First-principles data

When a missing O atom with added H near the Al2O3-on-Ga-terminated-GaAs(001) interface (0.1 Å into the amorphous Al2O3 from interface 1, the upper cation-terminated (001) face of GaAs against Al2O3) is calculated with HISS (remark: one site in one model; one charge is only metastable; the same calculation in HSE06 missed its lab check), the (+1/0) charge transition level above the VBM of GaAs is 1.66 eV.